In2GeSiO7 (Cm), +1.2% biaxial strain in the (001) plane
functional: PBEsol
lattice parameter a: 6.680 Å
lattice parameter b: 8.875 Å
lattice constant c: 4.800 Å
crystallographic density D_x: 5.291 g/cm³
average distance from each atom to its closest neighbor: 1.766 Å
shortest In nearest-neighbour distance: 2.105 Å

Zr2SrBaO6 (Imm2)
functional: PBE
lattice parameter a: 5.928 Å
lattice parameter b: 8.338 Å
lattice constant c: 5.934 Å
crystallographic density D_x: 5.699 g/cm³
average distance from each atom to its closest neighbor: 2.216 Å
shortest Ba nearest-neighbour distance: 2.687 Å

Cu5Mo (R-3c), under biaxial strain of +3% in the (0001) plane
functional: LDA
lattice parameter a: 4.545 Å
lattice constant c: 24.55 Å
crystallographic density D_x: 9.383 g/cm³
average distance from each atom to its closest neighbor: 2.529 Å
shortest Cu nearest-neighbour distance: 2.522 Å
maximum first-shell Cu–neighbour separation r_max: 2.672 Å

AlWN2 (P63/mmc)
functional: PET-MAD-S 1.6 (machine-learned potential)
remark: without LO-TO splitting
ω_max(Γ): 722 cm⁻¹

4H-silicon carbide (P63mc), +2.4% uniaxial deformation along [1-100]
functional: Vashishta (force field)
lowest zone-center optical phonon frequency (negative if imaginary): 181.0 cm⁻¹

barium iron niobate (P4/mmm), initial space group P4/mmm
functional: PBEsol
remark: not the ground state
average DOS within approximately ±0.2 eV of the Fermi level: 0.262 states/eV per atom
spin polarisation in the vicinity of the Fermi level: -41.08 %
largest atomic spin magnetic moment: 3.254 Bohr magnetons

Ti2SrPbO6 (Amm2)
functional: MACE-MPA-0 (machine-learned potential)
average volume per atom: 12.7 A^3/atom

BO2N, sheet, in-plane uniaxial ε = -1%, ⊥ shortest lattice translation
functional: LDA
remark: doubtful
CBM depth below vacuum: 7.55 eV